When interstitial O near the interface of amorphous Al2O3 on amorphous InGa3Zn2O8 (0.9 Å into the amorphous InGa3Zn2O8 from interface 2, bonded to 1 Al + 1 In + 1 O at charge +2, bonded to 1 Ga + 1 In + 1 Zn at charge -2) is calculated with hybrid DFT (HSE06) (remark: one site in one model; a metastable level; the glass itself may hold the carrier; not converged with the cell's size; this method missed its lab check), the +2/+1 trap level above the valence band edge of amorphous InGa3Zn2O8 is 0.96 eV, the trap depth below the conduction band of amorphous InGa3Zn2O8, +2/+1 transition is 1.90 eV, the +2/+1 trap level above the valence band edge of amorphous Al2O3 is 0.58 eV and the trap depth below the conduction band of amorphous Al2O3, +2/+1 transition is 4.86 eV.